| Compound | Symmetry | System | Theory | Remark | Result |
|---|---|---|---|---|---|
| trigonal Rb2NaMnH6 (11-20) surface | P-3m1, No. 164 | 8.9 Å slab | TASK | - | largest atomic spin magnetic moment 3.829 μ_B |
| tetragonal Ba2TbNbO6 (100) surface | I4/m, No. 87 | 11.9 Å slab | HSE06 hybrid DFT | - | largest atomic spin magnetic moment 5.875 μ_B |
| Zr2VSe6 | R-3 | - | HSE12s | - | largest atomic spin magnetic moment 1.873 μ_B |
| cubic TiRuFeGe (110) surface | F-43m, No. 216 | 6.2 Å slab | DFT (PBEsol) | - | largest atomic spin magnetic moment 1.093 μ_B |
| monoclinic NaRuBi2O6 (001) surface | P21/c, No. 14 | 16.0 Å slab | DFT (PBEsol) | not the ground state | largest atomic spin magnetic moment 1.424 μ_B |
| wurtzite gallium arsenide | P63mc, No. 186 | Pd substitutional on Ga (PdGa), 1 of 18 replaced | r2SCAN meta-GGA | - | largest atomic spin magnetic moment 0.264 μ_B |
| orthorhombic sodium nickel oxide (100) surface | Pmmn, No. 59 | 5.6 Å slab | r²SCAN+rVV10 | - | largest atomic spin magnetic moment 1.522 μ_B |
| CaF2-type uranium dinitride | - | O substitutional on N (ON), 1 of 32 replaced | r2SCAN meta-GGA | - | largest atomic spin magnetic moment 0.098 μ_B |
| K2BaCuN6O12 | Fmmm | - | r2SCAN meta-GGA | - | largest atomic spin magnetic moment 0.554 μ_B |
| orthorhombic Al2MnWO8 (100) surface | Cmmm, No. 65 | 9.3 Å slab | r2SCAN meta-GGA | - | largest atomic spin magnetic moment 3.519 μ_B |
| double perovskite barium holmium niobate | - | - | DFT (PBEsol) | - | largest atomic spin magnetic moment 3.837 μ_B |
| monoclinic Ga3Al2N4P | Cm, No. 8 | neutral Ga vacancy (VGa) (site 3 of 3), 30 atoms/cell | HSE06 hybrid DFT | doubtful: the result may have an error that comes from the set-up or the analysis | largest atomic spin magnetic moment 0.135 μ_B |
| ZnMnSiO5 | P-1 | - | DFT (PBEsol) | not the ground state | largest atomic spin magnetic moment 2.525 μ_B |
| tetragonal ZrHg | P4/mmm, No. 123 | Ti substitutional on Zr (TiZr), 1 of 16 replaced | r2SCAN meta-GGA | - | largest atomic spin magnetic moment 1.354 μ_B |
| SrCoAsO6 | P312 | (11-20) surface, 4.9 Å film | r²SCAN+rVV10 | - | largest atomic spin magnetic moment 1.160 μ_B |
| 1T-Li2NiO2 | - | - | WC | - | largest atomic spin magnetic moment 1.548 μ_B |
| MgMoF5 | C2/c | - | DFT-LDA | not the ground state | largest atomic spin magnetic moment 1.877 μ_B |
| monoclinic MnZnF4 (010) surface | P21/c, No. 14 | 7.2 Å slab | LDA+U | not the ground state | largest atomic spin magnetic moment 4.562 μ_B |
| FeTi2O5 | P-1 | - | DFT (PBEsol) | doubtful: it relaxed to a cell whose proportions differ from the given one's by over 8% | largest atomic spin magnetic moment 3.382 μ_B |
| V3PO7 | - | (11-20) film, ~8 Å thick, indexed on the ordered crystal's axes, outermost V replaced by Mn | PBEsol+U | - | largest atomic spin magnetic moment 4.712 μ_B |
| orthorhombic CoZnSnO4 | Imma, No. 74 | - | r2SCAN meta-GGA | - | largest atomic spin magnetic moment 2.625 μ_B |
| orthorhombic Cs2Pd2CoS4 | Fmmm, No. 69 | - | DFT (PBEsol) | - | largest atomic spin magnetic moment 0.934 μ_B |
| tetragonal CoAl2S4 | I41/amd, No. 141 | - | GAM | not the ground state | largest atomic spin magnetic moment 2.342 μ_B |
| V5Mn6Ge | Cmmm | - | BEEF-vdW | doubtful: the result may owe much to the strain of another method's geometry | largest atomic spin magnetic moment 1.224 μ_B |
| TaRuO4 | I41md | (110) surface, 7.2 Å film | HSE06 hybrid DFT | - | largest atomic spin magnetic moment 0.705 μ_B |
| monoclinic ScBi2S4Br | C2/m, No. 12 | neutral S on the Br site (SBr), 48 atoms/cell | DFT-LDA | doubtful: differences from other cells or methods may come from unequal k-meshes, smearings or other settings | largest atomic spin magnetic moment 0.438 μ_B |
| triclinic La2W2O9 | - | Hf substitutional on La (HfLa) (site 2 of 2), 1 of 4 replaced | HSE06 hybrid DFT | doubtful: the result may have an error that comes from the set-up or the analysis | largest atomic spin magnetic moment 0.384 μ_B |
| monoclinic Y2VO5 | C2/c, No. 15 | - | SCAN+rVV10 | - | largest atomic spin magnetic moment 0.909 μ_B |
| hexagonal BaMnCO3F2 | P63/m, No. 176 | - | r2SCAN meta-GGA | - | largest atomic spin magnetic moment 4.310 μ_B |
| cubic cesium hexachloroosmate | Fm-3m, No. 225 | - | PBEsol+SOC | - | largest atomic spin magnetic moment 1.050 μ_B; largest magnitude of the atomic orbital moment μL 0.356 μ_B |
| CsMnBiCl6 | P312 | neutral Cl vacancy, 27-atom cell | DD-r²SCANH | - | largest atomic spin magnetic moment 4.656 μ_B |
| triclinic Mg2CoAs2O8 | P-1, No. 2 | - | HSEsol | - | largest atomic spin magnetic moment 2.710 μ_B |